First-principles data

- barium copper sulfur fluoride, thin (100)-oriented layer, approx. thickness 8 Å, H instead of the outermost F: DFT (PBEsol) conduction band minimum below the vacuum level 2.0 eV
- Ge2ZrF8 (space group C2/m), 2D sheet, 3-layer stack: rVV10 conduction band minimum below the vacuum level 2.8 eV
- Ga2In2AsSb3(11-20) (space group P3m1), 4.4 Å thick film: DFT (r2SCAN) conduction band minimum below the vacuum level 3.7 eV
- strontium calcium zinc arsenide SrCaZnAs2 (space group Cmc21), (100) surface, 8.5 Å thick film: DFT (PBEsol) conduction band minimum below the vacuum level 3.2 eV
- tin telluride Sn2Te5 (space group C2/m), (010) surface, 6.4 Å thick film: DFT (PBEsol) conduction band minimum below the vacuum level 4.3 eV
- scheelite-type RbO4I(001), 6.5 Å thick film: MVS conduction band minimum below the vacuum level 4.0 eV
- Zn3CdSe2Te2(11-20) (space group P3m1), 10.5 Å thick film: DFT (LDA) conduction band minimum below the vacuum level 4.1 eV
- rubidium sodium nickel fluoride Rb2NaNiF6 (space group Fm-3m), (110) surface, 5.9 Å thick film: hybrid DFT (HSE06) conduction band minimum below the vacuum level 4.5 eV